First-principles data

Compound, Case, Method, Shortest Ti–Si interatomic distance [Å], Shortest Ti–Ni interatomic distance [Å], Q_Bader of solute Ti [e], "GB expansion along the plane normal, referenced to the clean GB [Å]"
titanium substituted for nickel at the (011) twin boundary in MnP-structured NiSi, 3.01 solute atoms/nm², r2SCAN, 2.46, 2.52, 1.31, 0.18